[hybrid DFT (HSE06)] Ag2MgScF7 (space group Imm2): calculated least direct gap = 4.20 eV, calculated band gap with spin-orbit coupling = 4.03 eV
[hybrid DFT (HSE06)] In2MoSbO8 (space group Cmmm): calculated least direct gap = 2.85 eV
[hybrid DFT (HSE06)] MgCdZn2Te4 (space group I-42m): calculated least direct gap = 2.24 eV, calculated band gap with spin-orbit coupling = 1.94 eV, calculated least direct gap with spin-orbit coupling = 1.94 eV
[r²SCAN+rVV10] K2S (space group P6_3/mmc): calculated least direct gap = 2.84 eV
[hybrid DFT (HSE06)] Ba2Ti3Ru4O18 (space group P2_1/c): calculated least direct gap = 1.81 eV
[hybrid DFT (HSE06)] Cs2CaCdAs2 (space group P-4m2): calculated least direct gap = 1.55 eV, calculated band gap with spin-orbit coupling = 1.36 eV
[hybrid DFT (HSE06)] trigonal LiNbO3: calculated least direct gap = 5.10 eV, calculated band gap with spin-orbit coupling = 4.99 eV; vs expt.: smallest direct gap = 3.9 eV (single crystal, 298 K, direct transition), optical gap = 3.72 eV (single crystal, nominally pure, congruent composition (Li-deficient), optical transmission edge)
[hybrid DFT (HSE06)] C10H11CrNO2 (space group P2_1/m): calculated least direct gap = 4.14 eV, calculated band gap with spin-orbit coupling = 4.14 eV
[hybrid DFT (HSE06)] Sn3O2F2 (space group Pnma): calculated least direct gap = 3.39 eV, calculated band gap with spin-orbit coupling = 3.20 eV, calculated least direct gap with spin-orbit coupling = 3.38 eV
[hybrid DFT (HSE06)] PbCuMn2Cl8 (space group Cmmm): calculated least direct gap = 1.65 eV, calculated band gap with spin-orbit coupling = 1.61 eV
[r²SCAN+rVV10] TlHgAsS3 (space group Cmce): calculated least direct gap = 1.92 eV, calculated band gap with spin-orbit coupling = 1.49 eV
[hybrid DFT (HSE06)] ordered Ba0.5Sr0.5ZrO3 (space group Cmmm): calculated least direct gap = 4.97 eV, calculated band gap with spin-orbit coupling = 4.67 eV
[hybrid DFT (HSE06)] Mg2Ga2Se3S2 (space group P-3m1): calculated least direct gap = 1.59 eV, calculated band gap with spin-orbit coupling = 1.46 eV, calculated least direct gap with spin-orbit coupling = 1.46 eV
[hybrid DFT (HSE06)] Rb3LaU2Te6 (space group C2/m): calculated least direct gap = 1.44 eV
[hybrid DFT (HSE06)] SnGeSiO6 (space group P312): calculated least direct gap = 4.27 eV, calculated band gap with spin-orbit coupling = 4.21 eV, calculated least direct gap with spin-orbit coupling = 4.28 eV
[hybrid DFT (HSE06)] Sn3Bi4 (space group P-43m): calculated least direct gap = 0.40 eV, calculated band gap with spin-orbit coupling = 0.00 eV
[hybrid DFT (HSE06)] ZrSnSe4 (space group Pmn2_1): calculated least direct gap = 0.59 eV, calculated band gap with spin-orbit coupling = 0.00 eV
[hybrid DFT (HSE06)] C22H20N2O8 (space group P-1): calculated least direct gap = 4.18 eV, calculated band gap with spin-orbit coupling = 4.12 eV
[hybrid DFT (HSE06)] LiCrP2S7 (space group C2): calculated least direct gap = 3.04 eV
[hybrid DFT (HSE06)] C20H28CuNa2O26 (space group C2/m): calculated least direct gap = 3.57 eV
[hybrid DFT (HSE06)] Na2NpPuCl8 (space group P2/m): calculated least direct gap = 2.69 eV
[hybrid DFT (HSE06)] Cs2Cu2US4 (space group C2/m): calculated least direct gap = 1.97 eV
[hybrid DFT (HSE06)] KIrF6 (space group R-3): calculated least direct gap = 2.01 eV
[hybrid DFT (HSE06)] C10H20O7 (space group P-1): calculated least direct gap = 6.87 eV, calculated band gap with spin-orbit coupling = 6.83 eV
[hybrid DFT (HSE06)] Ba5(BO3)3Cl (space group C222_1): calculated least direct gap = 5.46 eV, calculated band gap with spin-orbit coupling = 5.36 eV
[hybrid DFT (HSE06)] AgPuH2Br8 (space group P-1): calculated least direct gap = 0.85 eV
[r²SCAN+rVV10] C16H12ClN3S (space group P-1): calculated least direct gap = 2.23 eV
[hybrid DFT (HSE06)] UHBr2 (space group P6_3/mmc): calculated least direct gap = 2.22 eV
[hybrid DFT (HSE06)] Ba2CoO4 (space group P21/c): calculated least direct gap = 3.08 eV
[hybrid DFT (HSE06)] Ca6N3HBr2 (space group P-3m1): calculated least direct gap = 3.31 eV, calculated band gap with spin-orbit coupling = 3.31 eV
[hybrid DFT (HSE06)] Hg3VO2F6 (space group C2/m): calculated least direct gap = 2.69 eV, calculated band gap with spin-orbit coupling = 2.64 eV
[hybrid DFT (HSE06)] Sr2CaTe3 (space group Immm): calculated least direct gap = 3.04 eV, calculated band gap with spin-orbit coupling = 2.08 eV, calculated least direct gap with spin-orbit coupling = 2.82 eV